Task: estimate the r2SCAN meta-GGA result for LaCo2Pt2Si (Cmmm) (remark: doubtful: it includes the strain energy of another functional's geometry).
Answer: energy relative to the composition-weighted average of LaPt4Si and LaCo4Si in their Cmmm forms -122.1 meV atom⁻¹